{"compound": "the gas-phase dissociation MoCl3(OiPr)⁻ → MoCl2(OiPr)⁻ + Cl", "method": "ωB97M-V//ωB97X-D3(BJ)", "remark": "not checked against measurements", "dissociation energy at 0 K [eV]": 4.09}
{"compound": "gas-phase dissociation SnMe2I⁻ → SnMe2 + I⁻", "method": "ωB97M-V//ωB97X-D3(BJ)", "remark": "not checked against measurements", "dissociation energy at 0 K [eV]": 1.29}
{"compound": "breakup of the free negative ion SiCl3(NH2)⁻ into SiCl2(NH2) and Cl⁻ fragments", "method": "ωB97M-V//ωB97X-D3(BJ)", "remark": "not checked against measurements", "dissociation energy at 0 K [eV]": 1.55}
{"compound": "the gas-phase dissociation Hf(NMe2)2(NEtMe)⁻ → Hf(NMe2)2 + NEtMe⁻", "method": "ωB97M-V//ωB97X-D3(BJ)", "remark": "not checked against measurements; more diffuse functions might bind the anion more", "dissociation energy at 0 K [eV]": 3.17}
{"compound": "GeI⁺ + O dissociation channel of the isolated, rearranged GeOI⁺ ion", "method": "ωB97M-V//ωB97X-D3(BJ)", "remark": "not checked against measurements", "dissociation energy at 0 K [eV]": 3.24}
{"compound": "Br⁺ elimination from SFBr⁺ in vacuum to yield SF", "method": "ωB97M-V//ωB97X-D3(BJ)", "remark": "not checked against measurements", "dissociation energy at 0 K [eV]": 4.48}
{"compound": "unimolecular decomposition of the free SCl2 cation to Cl + SCl⁺", "method": "ωB97M-V//ωB97X-D3(BJ)", "remark": "not checked against measurements", "dissociation energy at 0 K [eV]": 2.78}
{"compound": "the gas-phase dissociation Ge(allyl)Cl3⁺ → Ge(allyl)Cl2 + Cl⁺", "method": "ωB97M-V//ωB97X-D3(BJ)", "remark": "not checked against measurements", "dissociation energy at 0 K [eV]": 7.68}
{"compound": "gas-phase dissociation AcOEt⁺ → CH3CH2OCO⁺ + CH3", "system": "parent molecule: ethyl acetate", "method": "ωB97M-V//ωB97X-D3(BJ)", "remark": "not checked against measurements", "dissociation energy at 0 K [eV]": 1.09}
{"compound": "Cl⁺ elimination from InH2Cl⁺ in vacuum to yield InH2", "method": "ωB97M-V//ωB97X-D3(BJ)", "remark": "not checked against measurements", "dissociation energy at 0 K [eV]": 6.98}
{"compound": "gas-phase dissociation BCl3(NMe3)⁺ (in loosely held pieces) → BCl3 + NMe3⁺", "method": "ωB97M-V//ωB97X-D3(BJ)", "remark": "not checked against measurements", "dissociation energy at 0 K [eV]": 0.25}
{"compound": "unimolecular decomposition of the free SnCl3Br cation to Cl + SnCl2Br⁺", "method": "ωB97M-V//ωB97X-D3(BJ)", "remark": "not checked against measurements", "dissociation energy at 0 K [eV]": 1.25}